Computed values

formula  space group  system  functional  remark  result
TiPt3Sb5  P1  -  r2SCAN+rVV10  the magnetic order is undecided  largest atomic magnetic moment 0.55 μB; saturation magnetic polarisation Js 0.00 T; abs((N_↑ − N_↓)/(N_↑ + N_↓)) at EF 42 %; E(lowest non-FM order) − E(FM) 0.0 meV per magnetic atom
GeSi2P4  C2/m  -  r2SCAN+rVV10  -  formation energy -0.1 eV per atom
ThFe4Ni8  I4/mmm  -  DFT-r2SCAN  -  V/N 12 Å³/atom
LiZr2Co4Pd2In3  Immm  double counting: fixed, bands: r2scan, kelvin: 600  r2SCAN+DMFT at 600 K with a fixed double counting, paramagnetic  -  paramagnetic DMFT band gap 0.0 eV; largest dynamically screened local magnetic moment along a single axis in the paramagnetic phase (DMFT) 0.50 μB; largest equal-time local moment ⟨m_z²⟩^(1/2) from dynamical mean-field theory (DMFT) 1.49 μB
ZnAl2S4  R32  -  DD-r2SCANH with spin-orbit coupling  -  smallest vertical gap relative to the band gap Eg, both from DD-r2SCANH 0.02 eV
Sc2BiTe  Pbcm  (230) surface  DFT-r2SCAN  -  WF 3.8 eV
Rh2Pt3Zn3  Pmmm  -  DFT-r2SCAN  -  incompressibility 205 GPa
CaCrSi2O6  C2/c  -  the RPA on the spins' coupling (on r2SCAN+U's orbitals)  -  FM stabilisation energy in the random-phase approximation (RPA) -21 meV per magnetic atom